First-principles data

[HSE06] beta-Ga2O3 (space group C2/m), interstitial H next to interstitial O, net spin 0 μB at charge +1 and 1 μB at charge 0 (remark: a lower electronic state was found; one charge is never the lowest (negative U); from an extrapolated curve; such values missed their lab check): Franck–Condon relaxation energy in charge state 0 after a vertical transition from charge state +1 = 5.48 eV